Simulation summary

Calculations on L12 Ni₃Sn with AM05 yield a DOS within ~0.4 eV of EF of 0.892 states/eV per atom.